First-principles data

AlMnPd6 in P4/mmm by DFT-PBEsol → lowest q = 0 optical phonon frequency ν_opt (minus sign if imaginary) 47.63 cm⁻¹
orthorhombic RbMgAuTe2 in Cmme by PET-MAD-S 1.6 (machine-learned potential) → lowest q = 0 optical phonon frequency ν_opt (minus sign if imaginary) 20.44 cm⁻¹
cubic Cr4AgZnSe8 in F-43m by DFT-PBEsol → lowest q = 0 optical phonon frequency ν_opt (minus sign if imaginary) 71.32 cm⁻¹
tetragonal Cu3FePdNi3 in P4mm by SevenNet-l3i5 (machine-learned potential) → lowest q = 0 optical phonon frequency ν_opt (minus sign if imaginary) 71.20 cm⁻¹